Within r2SCAN+rVV10, ordered Cs₁.₅Rb₀.₅H [#166] is found to have a barrier to sliding of 0.48 meV/Å² and a barrier to sliding, at the harder gap if there are two of 0.48 meV/Å². AlIn₁₉Sb₄As₁₆ (22̄1) [#1] was studied in r2SCAN, where its surface energy equals 0.5 J/m². chromic arsenate [#63] was studied in r2SCAN, where its bulk modulus equals 116 GPa. Within r2SCAN, GaCuFe₈ [#123] is found to have a density of 8.05 g/cm³, an energy above competing phases of 60 meV/atom, a cohesive energy of 4.40 eV/atom and a states at Fermi level of 0.85 per eV per atom.